Q: What does RPBE//r2SCAN+rVV10 give for the removal of one surface atom as InCl3(g) on initially bare amorphous InGaZnO4, after adsorbing 7.7 HCl per nm² (1.16 nm² cell) (remark: not checked against measurements; a rebuilt layer, which a real surface needn't reach; an upper bound; one patch of a glass that a learned potential made)?
A: The removal energy (at the easiest site found, with any ligands taken from the surface) is 0.82 eV.